Computed values

Q: What does r²SCAN with half a core hole give for an O atom (neighbours Zn at 1.99 Å (which has 4 O), In at 2.01 Å (5 O), In at 2.18 Å (6 O); 3.32 Å from the defect) at an O vacancy (charge 0; the missing O was bonded to 1 In and 3 Zn; nearest metals Zn at 1.6 Å, In at 1.7 Å, Zn at 1.8 Å, Zn at 2.8 Å and Zn at 3.3 Å) in amorphous InGaZnO4 (remark: such values missed their lab check; a learned potential made the glass; includes a lasting rearrangement of the glass)?
A: The E_onset(with defect) − E_onset(without defect) for the same atom's O K-edge absorption is -0.66 eV and the O K-edge NEXAFS centroid shift referenced to the same atom without the defect is 0.03 eV.